DFT results

r²SCAN run on Hf₂PbO₅ [P-1] finished: E_form = -3.1 eV per atom
r²SCAN run on Zn₄Cu₃ [I-43m] finished: volume per atom = 13 Å^3/atom